{"formula": "SnPt2", "sg": "P63/mmc", "xc": "RPA@r2SCAN", "formation energy [eV atom⁻¹]": -0.41}
{"formula": "CuRb2Cl3", "sg": "I4/mmm", "xc": "SCAN", "CBM effective mass [m_0]": 0.46}
{"formula": "A15 V3Ir", "sg": "Pm-3n", "case": "+2.4% biaxial strain in the (110) plane", "xc": "DFT-LDA", "calculated E_gap [eV]": 0.00, "measured": "unstrained V3Ir (A15, Pm-3n): band gap 0 eV (a metal, no gap)"}
{"formula": "Ni2Y7TeSe", "sg": "Imm2", "case": "uniaxial strain ε = -0.5% along [001]", "xc": "DFT (PBEsol)", "volume [Å3/atom]": 24.4}
{"formula": "rhombohedral Bi2Se3", "sg": "R-3m", "case": "uniaxial strain ε = +0.5% along [11-20]", "xc": "r2SCAN+D3(BJ)", "calculated direct band gap [eV]": 0.608, "measured": "unstrained Bi2Se3 (tetradymite, R-3m): band gap 0.27 eV (298 K)"}
{"formula": "Cu3Co", "sg": "Cmcm", "case": "parallel (FM) spin order", "xc": "hybrid DFT (HSE06)", "electronic density of states near the Fermi level (within about 0.4 eV) [states/eV per atom]": 0.268, "spin polarisation of the electronic states near the Fermi level [%]": -10.89, "max. atomic spin moment ms [Bohr magnetons]": 2.140}
{"formula": "Nb2SSeTe2", "sg": "P3m1", "case": "ordered P3m1 structure with 20% unlike-atom pairs", "xc": "hybrid DFT (HSE06)", "remark": "doubtful: it includes the strain energy of another functional's geometry", "energy relative to the P3m1 ordering with 0% unlike pairs [meV atom⁻¹]": -0.148}
{"formula": "2H-MoSSe", "xc": "rev-vdW-DF2", "formation energy [eV atom⁻¹]": -0.62}
{"formula": "cubic ScK3F6", "xc": "DFT (r2SCAN)", "median of the energy distribution of optical transitions [eV]": 15.08}
{"formula": "Al4Ga3InSb8", "sg": "R3m", "xc": "DFT (r2SCAN)", "formation energy [eV atom⁻¹]": -0.23}
{"formula": "Ni2Co", "sg": "C2/m", "case": "uniaxial strain ε = -2% along [010]", "xc": "PET-OMat-S (machine-learned potential)", "volume [Å3/atom]": 10.7}
{"formula": "TaPb2ScO6", "sg": "I4/m", "xc": "B1WC", "remark": "doubtful: it includes the strain energy of another functional's geometry", "relative energy E_rel (reference: Fm-3m structure) [meV atom⁻¹]": -17.30}